| formula | symmetry | case | theory | remark | result |
|---|---|---|---|---|---|
| α-Al₂O₃ | - | defect pair of a substitutional zinc impurity at the aluminum site and a hydrogen interstitial defect, charge +2, spin 1, about C1 symmetry, nucleus: O with 4 Al at 1.87 to 2.02 Å, 2.49 Å from the atom with the most spin | DFT-HSE06 | - | ¹⁷O Fermi contact term -9.05 MHz; ¹⁷O anisotropic HFCC A_aniso (A∥ = A_iso + 2A_aniso) -10.9 MHz; ¹⁷O quadrupole coupling constant -0.96 MHz; asymmetry parameter of the electric-field-gradient (EFG) tensor 0.81; atomic spin population (Voronoi partitioning) 0.123 electrons; s-orbital spin population in the atom's PAW sphere 0.003 electrons |
| o-HfO₂ | Pca2₁ | defect pair of a substitutional carbon impurity at the oxygen site and a substitutional titanium impurity at the hafnium site, charge -1, spin 1/2, on the O site with 3 Hf at a mean 2.10 Å, about C1 symmetry, nucleus: O with 2 Hf at 2.02 to 2.12 Å and 1 Ti at 2.10 Å, 2.66 Å from the atom with the most spin | r2SCAN on HSE06 geometries | this charge is never the stable one; the electron may be partly the host's own; in a test radical the isotropic part was over 25% off the all-electron value | ¹⁷O Fermi contact term -12.4 MHz; ¹⁷O anisotropic HFCC A_aniso (A∥ = A_iso + 2A_aniso) -6.54 MHz |
| wurtzite ZnO | P63mc | In on Zn's site next to N on O's site, charge +1, spin 1/2, about C1 symmetry, nucleus: O with 4 Zn at 1.97 to 1.99 Å, 3.14 Å from the atom with the most spin | DD-PBE0 on HSE06 geometries | - | ¹⁷O Fermi contact term -7.89 MHz; ¹⁷O anisotropic HFCC A_aniso (A∥ = A_iso + 2A_aniso) -6.07 MHz; ¹⁷O quadrupole coupling constant 0.34 MHz; atomic spin population (Voronoi partitioning) 0.034 electrons |
| rock-salt MgO | - | defect pair of a substitutional lithium impurity at the magnesium site and a substitutional lithium impurity at the magnesium site, charge -1, spin 1/2, about C2v symmetry, nucleus: O with 4 Mg at 2.04 to 2.06 Å and 2 Li at 2.10 to 2.11 Å, 3.12 Å from the atom with the most spin | r2SCAN on HSE06 geometries | HSE06, which gave the structure, may spread the hole too far; in a test radical the isotropic part was over 25% off the all-electron value | ¹⁷O Fermi contact term -12.5 MHz; ¹⁷O anisotropic HFCC A_aniso (A∥ = A_iso + 2A_aniso) -15.5 MHz |
| rutile SnO₂ | - | defect pair of a substitutional gallium impurity at the tin site and a substitutional niobium impurity at the tin site, charge +1, spin 1/2, about Cs symmetry, nucleus: O with 1 Ga at 1.96 Å and 2 Sn at 2.09 to 2.10 Å, 2.78 Å from the atom with the most spin, mean of 2 alike | r2SCAN on HSE06 geometries | in a test radical the isotropic part was over 25% off the all-electron value | ¹⁷O Fermi contact term -5.77 MHz; ¹⁷O anisotropic HFCC A_aniso (A∥ = A_iso + 2A_aniso) -8.12 MHz |
| HfSiO4 | I41/amd | P on Si's site next to Ti on Hf's site, charge 0, spin 1/2, about C2v symmetry, nucleus: O with 1 P at 1.52 Å, 1 Hf at 2.16 Å and 1 Ti at 2.62 Å, 2.62 Å from the atom with the most spin, mean of 2 alike | r2SCAN on HSE06 geometries | in a test radical the isotropic part was over 25% off the all-electron value | ¹⁷O Fermi contact term -15.2 MHz; ¹⁷O anisotropic HFCC A_aniso (A∥ = A_iso + 2A_aniso) -1.36 MHz |
| monoclinic Ga₂O₃ | - | defect pair of a substitutional carbon impurity at the oxygen site and a missing oxygen atom, charge -1, spin 1/2, on the O site with 3 Ga at a mean 1.91 Å and the O site with 4 Ga at a mean 2.01 Å, about Cs symmetry, nucleus: O with 3 Ga at 1.83 to 1.95 Å, 3.53 Å from the atom with the most spin, mean of 2 alike | r2SCAN on HSE06 geometries | this charge is never the stable one; in a test radical the isotropic part was over 25% off the all-electron value | ¹⁷O Fermi contact term -8.23 MHz; ¹⁷O anisotropic HFCC A_aniso (A∥ = A_iso + 2A_aniso) -1.58 MHz |
| ZnGaInO₄ | P2/m | defect pair of a substitutional nitrogen impurity at the oxygen site and a substitutional nitrogen impurity at the oxygen site, Ga and Zn ordered in rows, charge +2, spin 1, on the O site with 2 Ga and 2 Zn at a mean 1.99 Å and the O site with 3 In and 1 Zn at a mean 2.12 Å, about C1 symmetry, nucleus: O with 2 Ga at 1.90 to 1.96 Å and 2 Zn at 2.02 to 2.10 Å, 3.64 Å from the atom with the most spin | DD-PBE0 on HSE06 geometries | the ground state is unsure | ¹⁷O Fermi contact term -6.36 MHz; ¹⁷O anisotropic HFCC A_aniso (A∥ = A_iso + 2A_aniso) -1.42 MHz; ¹⁷O quadrupole coupling constant 3.52 MHz; atomic spin population (Voronoi partitioning) 0.015 electrons |
| α-quartz SiO2 | P3221 | interstitial K, charge 0, spin 1/2, about C1 symmetry, nucleus: O with 2 Si at 1.61 to 1.74 Å and 1 K at 2.40 Å, 1.74 Å from the atom with the most spin | PBEsol on HSE06 geometries | this charge is never the stable one | ¹⁷O Fermi contact term -39.2 MHz; ¹⁷O anisotropic HFCC A_aniso (A∥ = A_iso + 2A_aniso) -2.33 MHz; ¹⁷O quadrupole coupling constant -5.96 MHz; atomic spin population (Voronoi partitioning) 0.025 electrons |
| rutile (TiO₂) | - | substitutional ruthenium impurity at the titanium site, charge -1, spin 1/2, about D2h symmetry, nucleus: O with 2 Ti at 1.86 to 1.94 Å and 1 Ru at 2.05 Å, 2.05 Å from the atom with the most spin, mean of 4 alike | DD-PBE0 on HSE06 geometries | - | ¹⁷O Fermi contact term -0.48 MHz; ¹⁷O anisotropic HFCC A_aniso (A∥ = A_iso + 2A_aniso) -2.89 MHz; ¹⁷O quadrupole coupling constant -3.48 MHz; atomic spin population (Voronoi partitioning) 0.015 electrons |
| monoclinic ZrO₂ | - | defect pair of a substitutional chlorine impurity at the oxygen site and a substitutional scandium impurity at the zirconium site, charge -1, spin 1/2, on the O site with 3 Zr at a mean 2.09 Å, about C1 symmetry, nucleus: O with 4 Zr at 2.11 to 2.30 Å, 2.11 Å from the atom with the most spin | DD-PBE0 on HSE06 geometries | - | ¹⁷O Fermi contact term 1.47 MHz; ¹⁷O anisotropic HFCC A_aniso (A∥ = A_iso + 2A_aniso) -6.54 MHz; ¹⁷O quadrupole coupling constant -0.38 MHz; atomic spin population (Voronoi partitioning) 0.071 electrons |
| A-La₂O₃ | - | substitutional chromium impurity at the lanthanum site, charge -2, spin 5/2, about C1 symmetry, nucleus: O with 1 Cr at 2.03 Å and 3 La at 2.35 to 2.43 Å, 2.03 Å from the atom with the most spin, mean of 2 alike | DFT-HSE06 | this charge is never the stable one; the ground state is unsure | ¹⁷O Fermi contact term 1.07 MHz; ¹⁷O anisotropic HFCC A_aniso (A∥ = A_iso + 2A_aniso) 1.11 MHz; ¹⁷O quadrupole coupling constant -1.47 MHz; asymmetry parameter of the electric-field-gradient (EFG) tensor 0.88; atomic spin population (Voronoi partitioning) 0.077 electrons; s-orbital spin population in the atom's PAW sphere -0.001 electrons |
| bixbyite In₂O₃ | Ia-3 | substitutional nitrogen impurity at the oxygen site, charge +2, spin 1/2, about C1 symmetry, nucleus: O with 4 In at 2.09 to 2.29 Å, 3.23 Å from the atom with the most spin | DD-PBE0 on HSE06 geometries | - | ¹⁷O Fermi contact term -7.11 MHz; ¹⁷O anisotropic HFCC A_aniso (A∥ = A_iso + 2A_aniso) -4.57 MHz; ¹⁷O quadrupole coupling constant -1.45 MHz; atomic spin population (Voronoi partitioning) 0.026 electrons |
| argutite (GeO₂) | - | substitutional rhodium impurity at the germanium site, charge +1, spin 1, about D2h symmetry, nucleus: O with 3 Ge at 1.88 to 1.91 Å, 3.45 Å from the atom with the most spin, mean of 4 alike | PBEsol on HSE06 geometries | - | ¹⁷O Fermi contact term -2.23 MHz; ¹⁷O anisotropic HFCC A_aniso (A∥ = A_iso + 2A_aniso) -0.54 MHz; ¹⁷O quadrupole coupling constant 7.79 MHz; atomic spin population (Voronoi partitioning) 0.010 electrons |
| ordered Hf₀.₅Zr₀.₅O₂ | Pc | defect pair of a substitutional carbon impurity at the oxygen site and a substitutional lanthanum impurity at the zirconium site, polar orthorhombic phase, Hf and Zr in alternate (001) planes, charge 0, spin 1/2, on the O site with 1 Hf and 2 Zr at a mean 2.11 Å, about C1 symmetry, nucleus: O with 1 C at 1.44 Å, 2 Hf at 2.28 to 2.37 Å and 2 Zr at 2.37 to 2.38 Å, 1.44 Å from the atom with the most spin | DFT-HSE06 | - | ¹⁷O Fermi contact term -10.4 MHz; ¹⁷O anisotropic HFCC A_aniso (A∥ = A_iso + 2A_aniso) -15.3 MHz; ¹⁷O quadrupole coupling constant -6.94 MHz; asymmetry parameter of the electric-field-gradient (EFG) tensor 0.31; atomic spin population (Voronoi partitioning) 0.093 electrons; s-orbital spin population in the atom's PAW sphere 0.002 electrons |
| antiferrodistortive TiSrO₃ | - | substitutional silver impurity at the titanium site, charge -2, spin 1/2, about Ci symmetry, nucleus: O with 1 Ti at 1.80 Å, 1 Ag at 2.15 Å and 3 Sr at 2.53 to 2.98 Å, 2.15 Å from the atom with the most spin, mean of 2 alike | DFT-HSE06 | some of the distortion may be the host's own | ¹⁷O Fermi contact term -44.7 MHz; ¹⁷O anisotropic HFCC A_aniso (A∥ = A_iso + 2A_aniso) -11.0 MHz; ¹⁷O quadrupole coupling constant -1.87 MHz; asymmetry parameter of the electric-field-gradient (EFG) tensor 0.17; atomic spin population (Voronoi partitioning) 0.063 electrons; s-orbital spin population in the atom's PAW sphere 0.006 electrons |